1. triclinic BaTi6O13 (barium titanium oxide) [P-1], Ti-site Tl: r2SCAN, against HSE06's band edges donor ionisation energy (E_C − E_D) 3.08 eV, defect acceptor level above the valence band edge 1.23 eV, depth of the deepest CTL from the closest band edge 1.23 eV
2. LuAlO3 [Pnma], interstitial Se: r2SCAN, against HSE06's band edges donor ionisation energy (E_C − E_D) 4.37 eV, defect acceptor level above the valence band edge 4.02 eV, depth of the deepest CTL from the closest band edge 3.74 eV
3. rhombohedral Y3InO6 (yttrium indium oxide) [R-3], Be in an interstitial position: r2SCAN, against HSE06's band edges donor ionisation energy (E_C − E_D) 1.17 eV, depth of the deepest CTL from the closest band edge 1.17 eV
4. HgCd3S4 [P-43m], Tl on Cd's site: r2SCAN+rVV10, against HSE06's band edges donor ionisation energy (E_C − E_D) 0.11 eV, depth of the deepest CTL from the closest band edge 0.11 eV